DFT results

According to PBEsol, YAuAgIn in #44 has a K_0 of 99 GPa.